Calculated properties

At the HSE06 hybrid DFT level, Au6MgBa2Si (space group R-3m) shows a computed band-gap energy of 0.00 eV. According to r2SCAN meta-GGA, the (100) Zn3Pd surface (space group I4/mmm) (film 9.4 angstroms in thickness) has an E_vac − EF of 4.39 eV. At the DFT (PBEsol) level, a (311) slab of blue gold (In2Au) (film 7.9 angstroms in thickness) shows an electronic DOS in a window of about ±0.2 eV centered on the Fermi energy of 0.472 states/eV per atom. At the HSE06 hybrid DFT level, the (010) V2Ti3C5 surface (space group C2/m) (film 4.2 angstroms in thickness) shows a computed band-gap energy of 0.00 eV. According to r2SCAN meta-GGA, Cd substituting for Al (site 1 of 3) in Al10Cu4Ru (space group I4/mmm) (substituted fraction x = 1/20) has a ΔE_sub of 0.82 eV. At the PBEsol+DMFT level, Tl2CrFCl3 (space group Immm) shows a max. long-lived d moment (PM state) of 3.912 μ_B and a max. d-shell μ_inst of 3.949 μ_B. According to HSEsol, Ti2WO6 (space group P-31m) has a computed band-gap energy of 0.00 eV. At the HSEsol level, TaTi2C3 (space group P-3m1) shows a computed band-gap energy of 0.00 eV. At the DFT-LDA level, the (100) Sn2MgSb2 surface (space group Cmc21) (film 4.7 angstroms in thickness) shows an ionization potential (IP) of 4.38 eV. According to HSE06 hybrid DFT, Ir substituting for Al (site 1 of 4) in kyanite (Al2SiO5) (space group P-1) (substituted fraction x = 1/8) has a ΔE_sub of 7.19 eV. According to r2SCAN+rVV10, RuCo3CuAl3 (space group P4mm) has an electronic DOS in a window of about ±0.4 eV centered on the Fermi energy of 0.560 states/eV per atom, a spin polarisation of the electronic states near the Fermi level of -38.64 % and a maximum spin magnetic moment on a single atom of 2.006 μ_B. At the r2SCAN meta-GGA level, neutral Hf on the Y site in HfY2N3 (space group I4/mmm) (30-atom supercell) shows an electronic DOS in a window of about ±0.4 eV centered on the Fermi energy of 0.192 states/eV per atom. According to HSE06 hybrid DFT, Nb2Mg3O7F (space group Cm) (pair arrangement: intermediate) (remark: doubtful: it includes the strain energy of another functional's geometry) has a pair association energy (negative favors association) of -1.332 eV. At the AM05 level, Sn substituting for Si in 2H-silicon carbide (substituted fraction x = 1/24) shows a computed widest gap in the density of states around EF of 2.159 eV and a computed highest occupied to lowest unoccupied eigenvalue gap of 2.159 eV. When undoped SiC (2H, P63mc) is measured, the band gap is 3.3 eV (indirect). At the HISS level, a (110) slab of lanthanum disilicate (La2Si2O7) (space group C2/m) (film 11.4 angstroms in thickness) shows an ionization potential (IP) of 7.01 eV. According to r2SCAN meta-GGA, Ni substituting for Cu (14-fold site) in In2Cu17 (space group R-3m) (substituted fraction x = 1/34) has an electronic DOS in a window of about ±0.4 eV centered on the Fermi energy of 0.346 states/eV per atom. At the HSE06 hybrid DFT level, a (101)-oriented film of WTi2Si2 (thickness t ≈ 11 Å (ordered-cell indices), Hf substitution at the outermost Ti sites) shows an electronic DOS in a window of about ±0.2 eV centered on the Fermi energy of 0.325 states/eV per atom. According to HSE06 hybrid DFT, Te substituting for S (site 5 of 8) in ZnCd3S4 (space group P3m1) (substituted fraction x = 1/24) has a computed widest gap in the density of states around EF of 2.212 eV and a computed highest occupied to lowest unoccupied eigenvalue gap of 2.212 eV. At the DFT (PBEsol) level, Hf substituting for Ti in MnTiVSe4 (space group P1) (1 in 4) (remark: doubtful: it relaxed to a cell whose proportions differ from the given one's by over 8%) shows a ΔE_sub of -0.18 eV. According to DFT (PBEsol), neutral Al on the Hf site in Al4TaHf (space group F-43m) (48-atom supercell, referenced to the pure elements) has an energy of formation of 1.60 eV. At the r2SCAN+D3(BJ)-ATM level, a neutral Sb monovacancy in ZnSrSbF (space group P4/nmm) (32-atom supercell, referenced to the pure elements) (remark: doubtful) shows an energy of formation of 2.20 eV. According to DFT (PBEsol), the (11-20) Ni2PdCo surface (space group R3m) (film 7.7 angstroms in thickness) has an E_vac − EF of 4.70 eV. At the r2SCAN+SOC level, the (10-10) InAu surface (space group P63/mmc) (film 3.7 angstroms in thickness) shows an E_vac − EF of 4.12 eV. At the HSE06 hybrid DFT level, CdCaCu4Si2Te8 (space group Amm2) shows a harmonic average of the effective mass of holes over crystal directions of 0.294 m₀ and a ΔE_mix vs. I-42m Cu2CaSiTe4 and I-42m Cu2CdSiTe4 of 9.885 meV/atom. At the optB88-vdW level, Sn substituting for Sb in ScHfSb (space group P4/nmm) (1 in 8) shows an electronic DOS in a window of about ±0.4 eV centered on the Fermi energy of 0.816 states/eV per atom. According to r2SCAN meta-GGA, ZnBeTe2 (space group Cm) has a unit-cell edge length a of 13.77 Å, a b lattice parameter of 4.153 Å and a unit-cell parameter c of 7.230 Å. According to DFT (PBEsol), Si substituting for Al (next to 1 As and 3 P) in Al3B2P4As (space group Cm) (substituted fraction x = 1/21) (remark: doubtful: it relaxed to a cell whose proportions differ from the given one's by over 8%) has a ΔE_sub of 1.03 eV. At the BEEF-vdW level, a neutral Pt vacancy (site 1 of 5) in WPt14Pd (space group P4/mmm) (32-atom cell, from the pure elements) (remark: doubtful: it includes the strain energy of another functional's geometry) shows an energy of formation of 0.48 eV. At the HSEsol level, the (11-20) Ni4LaCaGe2 surface (space group P-6m2) (film 4.1 angstroms in thickness) (remark: doubtful: it includes the strain energy of another functional's geometry) shows a surface energy γ of 1.46 J m⁻². According to r2SCAN meta-GGA, La substituting for Sc in CoRuZrSc (space group P4mm) (substituted fraction x = 1/8) has a ΔE_sub of 1.66 eV. According to DFT (PBEsol), Ag2In3Sn2 (space group C2/m) has a compression modulus of 56 GPa. According to r2SCAN meta-GGA, aluminium sulfide (Al2S3) (space group I41md) has an elastic tensor component C44 of 24.09 GPa, a VRH Poisson's ratio of 0.236, a longitudinal sound velocity vl (polycrystalline) of 5.559 km/s, a polycrystalline transverse sound velocity of 3.267 km/s and a Debye temperature derived from elastic moduli of 374.1 K.